MACE-MPA-0 (machine-learned potential) predicts that Ti2NbCo4Ge4 in Immm has a B0 of 184 GPa.
GGA-PBEsol predicts that HfZrTiSiO8 in I-4, No. 82 has a B0 of 233 GPa.
rVV10 gives AuAsS4 in P-1 a B0 of 18 GPa.
GGA-PBEsol gives intermetallic Mn2Pt5Zn in Pbam, No. 55 a B0 of 224 GPa.
GGA-PBEsol gives Sc4BBr3Cl2 in C2/m a B0 of 34 GPa.
GGA-PBEsol gives Y3RhNi in P21/m a B0 of 74 GPa.
GGA-PBEsol gives the hafnium zinc oxide Hf3ZnO in Cmcm, No. 63 a B0 of 160 GPa.
GGA-PBEsol gives SnGe4CSi2 in P1, No. 1 a B0 of 88 GPa.
SevenNet-0 (machine-learned potential) predicts that the lanthanum bismuth indium oxide La3BiIn4O12 in Pm, No. 6 has a B0 of 134 GPa.
PET-OMAD-S (machine-learned potential) gives Au2Cu3Al2 in C2/m a B0 of 136 GPa.
EAM (force field) gives intermetallic Zr5Al3 in Fmmm, No. 69 (remark: doubtful: it relaxed to a cell whose proportions differ from the given one's by over 8%) a B0 of 87 GPa.
GGA-PBEsol predicts that the barium nickel germanide BaNiGe2 in R-3m, No. 166 has a B0 of 73 GPa.
r²SCAN predicts that the zirconium ruthenium nickel germanide Zr2Ru3NiGe3 in Amm2, No. 38 has a B0 of 191 GPa.
SevenNet-l3i5 (machine-learned potential) gives intermetallic Ti2Ni2GaBi in I-42d, No. 122 a B0 of 109 GPa.
SevenNet-l3i5 (machine-learned potential) gives SrCaZrPbO6 in R3, No. 146 a B0 of 119 GPa.
GGA-PBEsol predicts that Cs3K2LiBi2 in R-3m has a B0 of 11 GPa.
MACE-MPA-0 (machine-learned potential) predicts that SrCo2Ga5 in Immm has a B0 of 69 GPa.
SevenNet-0 (machine-learned potential) gives intermetallic MoNi2 in Cmcm, No. 63 a B0 of 231 GPa.
SevenNet-l3i5 (machine-learned potential) gives Sc2Fe4SiGeC2 in Amm2 a B0 of 147 GPa.
PET-MAD-S 1.6 (machine-learned potential) predicts that Ag6AsPSe8 in Pm, No. 6 has a B0 of 40 GPa.
PET-OMat-S (machine-learned potential) gives the lanthanum yttrium antimonide La2YSb2 in P4/mbm, No. 127 a B0 of 53 GPa.
GGA-PBEsol gives KInSbH in R3m, No. 160 a B0 of 23 GPa.
PBEsol+D3(BJ) gives AlGaTe5 in I-4 a B0 of 36 GPa.
r²SCAN gives the magnesium scandium gallium selenide MgScGaSe4 in P222, No. 16 a B0 of 37 GPa.
PET-OMat-S+D3(BJ) (machine-learned potential) gives NbCoTe2 in P3m1 a B0 of 66 GPa.
MACE-MPA-0 (machine-learned potential) gives La4CoNi3O10 in P-1 a B0 of 109 GPa.
MACE-MPA-0 (machine-learned potential) gives intermetallic Sc6Ru5 in Immm, No. 71 a B0 of 116 GPa.
GGA-PBEsol gives Rh4CuAl5 in P4/mmm a B0 of 193 GPa.
PET-OMAD-S (machine-learned potential) gives HfZr2AlN in Cmcm a B0 of 128 GPa.
Stillinger-Weber (force field) predicts that CdHg2S3 in Cmc21 has a B0 of 66 GPa.
PET-OMAD-S (machine-learned potential) gives Li4Sr2AsPH2 in Amm2, No. 38 a B0 of 39 GPa.
rVV10 gives YHSe2 in P21/m, No. 11 a B0 of 27 GPa.